amorphous InGaZnO4 of low density (4.75 g/cm³), Zn atom (bonded to 4 O at 1.94 to 2.00 Å), defect-free, quenched sample 6 by r²SCAN (remark: such values missed their lab check; a learned potential made the glass) -> quadrupole coupling C_Q of ⁶⁷Zn 9.9 MHz, field-gradient asymmetry η 0.52